Computed values

Compound	Space group	Case	Method	Magnetic moment [μB/atom]
vanadium ditelluride	R3m	-	r2SCAN+D3(BJ)	0.3
HfZrVTe₂Se₄	P1	-	HSE06+D3(BJ)	0.1
Fe₄Ni₅	I4/mmm	(100) face, 15.0 Å slab	HISS	1.9
RhAg₂F₈	C2/m	(100) face, 9.6 Å slab	r2SCAN-L	0.2
FeIr₂Pd	R3m	(112̄0) face, 5.4 Å slab	r2SCAN	0.9
Ba3FeRuO8	R3m	-	r2SCAN	0.4
Fe5Al4Si	P4/mmm	(101) surface, 5.5 Å film	r2SCAN	0.7
Sr2UCu2S5	C2/m	-	PBEsol+U	0.2
InNiF₆	R3̄	(101̄0) face, 4.4 Å slab	PBEsol	0.3
ordered Co₂FeSi₀.₇₅Ge₀.₂₅	P4/mmm	-	r2SCAN	1.4
double perovskite La₂NiTiO₆	-	(010) face, 5.5 Å slab	HSE06	0.2
Y₂Fe₃Al	P6₃/mmc	(101̄0) face, 4.5 Å slab	PBEsol+SOC	1.0